First-principles data

At the HSE06 level, C2H6O2Se [C2/c] shows a theoretical E_gap of 6.17 eV.
According to r2SCAN, BaPt6B4 [P-3m1] has a theoretical E_gap of 0.00 eV.
According to HSE06, MgCdSn2P4 [I-4, no. 82] has a theoretical E_gap of 1.67 eV.
At the r²SCAN+rVV10 level, BaSrHfSnO6 [F-43m, no. 216] shows a theoretical E_gap of 4.94 eV.
According to r2SCAN, Mg8In7RuF40 [C2] has a theoretical E_gap of 0.89 eV.
At the HSE06 level, Cs4SrBr6 [R-3c] shows a theoretical E_gap of 5.57 eV.
At the HSE06 level, MgCdTe2 [P-4m2, no. 115] shows a theoretical E_gap of 2.37 eV.
In experiments on CaGa2S4 (orthorhombic, Fddd), the band gap is 4.2 eV. At the DD-RSH-CAM with spin-orbit coupling level, calcium gallium sulfide (CaGa2S4) [Cccm, no. 66] shows a theoretical E_gap of 4.45 eV.
At the PBE0 level, Hf7Ru(P2O7)8 [P1, no. 1] shows a theoretical E_gap of 3.03 eV.
Experiment gives Nd2Sn2O7 (Fd-3m) a band gap of 3.5 eV (pyrochlore). At the r²SCAN0 level, pyrochlore neodymium tin oxide (remark: 4f levels left out) shows a theoretical E_gap of 5.84 eV.
At the HSE06 level, PbBrF [P4/nmm] shows a theoretical E_gap of 3.50 eV.
At the r²SCAN+rVV10 level, KSr2TaO5 [Immm, no. 71] shows a theoretical E_gap of 3.89 eV.